Calculated properties

## FrCsMn2Br6 (P-6m2, #187)
MS1 results
remark: not the ground state; doubtful: it includes the strain energy of another functional's geometry
formation enthalpy: -1.5 eV per atom